HSE06 ΔSCF on r²SCAN+rVV10 geometries run on (101) surface of α-cristobalite SiO2 bearing 2.4 trimethylsiloxy and 2.4 OH groups per square nanometer, F atom (bonded to Si of the surface; one of 2 alike) of reacted ClF3 (split into CH3Cl (with CH3 from the slab, with no bond to the surface), CH3F (with CH3 from the slab, with no bond to the surface) and 2 × F (on Si)), θ = 0.61 nm⁻² (remark: not checked against measurements; one of several forms of this termination; other products may be lower) finished: core-level F 1s binding-energy shift (relative to F bonded to Cl in gaseous ClF3, the mean over its unlike such atoms) = -2.22 eV